Calculated properties

Within r²SCAN, intermetallic Hf5Re3Hg3 in No. 123 is found to have a ρ_calc of 16.03 g/cm^3, an energy relative to competing phases of 31 meV atom⁻¹, an E_coh of 5.36 eV per atom and a DOS at the Fermi level of 0.54 per eV per atom.
Within r²SCAN, molybdenum phosphide (Mo5P6) in No. 189 is found to have a total magnetic moment per atom of 0.00 Bohr magnetons per atom.
Within r²SCAN, the (11-20) Na2Ba3Sr3Ca2B6N12 surface in No. 166 (remark: may be polar) is found to have a specific surface energy of 1.12 J m⁻².
Within r2SCAN+rVV10, sillenite-type Bi12GeO20 is found to have a ΔEf of -1.43 eV per atom.